{"formula": "HfO2", "sg": "Pca21", "case": "N on O's site next to Ti on Hf's site, charge +3, at a 3-fold site of O, C1 symmetry", "xc": "RPBE at r2SCAN's lattice", "remark": "the structure may be metastable in r2SCAN", "mean distance from N to 2 O neighbours (for the defect's N) [Å]": 1.456}